Simulation summary

We ran HSE06 on WV₄Al in F4̄3m and found that its computed band gap is 0.0 eV.